DFT results

Crystal  Space group  Functional  c44 [GPa]  ν (Hill average)  Longitudinal sound velocity v_l (polycrystalline) [km s⁻¹]  Polycrystalline shear wave velocity [km s⁻¹]  Θ_D (elastic) [K]
ordered Mg0.5Cd0.5Co2O3  P3m1, No. 156  CHGNet 0.3.0 (machine-learned potential)  16.49  0.407  4.927  1.947  279.4